First-principles data

With LAK on r²SCAN geometries, we obtain for an O atom (bonded to 1 In, 1 Ga and 1 Zn; 2.63 Å from the defect) at interstitial H (charge -1; as H on metal; nearest metals Zn at 1.7 Å, Ga at 1.7 Å, Zn at 2.9 Å, Zn at 3.0 Å and In at 3.3 Å) in amorphous indium gallium zinc oxide with an atomic ratio of In:Ga:Zn = 1:1:2 (remark: such values missed their lab check; a learned potential made the glass; usually not the lowest form at this charge; includes a lasting rearrangement of the glass) a ¹⁷O quadrupole coupling C_Q (eQV_zz/h) of 4.31 MHz.

With HSE06 on r²SCAN geometries, we obtain for an O atom (bonded to 1 In and 3 Zn; 2.86 Å from the defect) at an O vacancy (charge 0; the missing O was bonded to 2 In and 2 Zn; nearest metals In at 2.0 Å, Zn at 2.0 Å, Zn at 2.1 Å, In at 2.4 Å and Zn at 3.4 Å) in In-Zn-O in the amorphous phase (In:Zn at. ratio 1:2) (remark: such values missed their lab check; a learned potential made the glass; it may ionize in a larger cell; the sign means little, as η is near 1) a ¹⁷O quadrupole coupling C_Q (eQV_zz/h) of -2.08 MHz.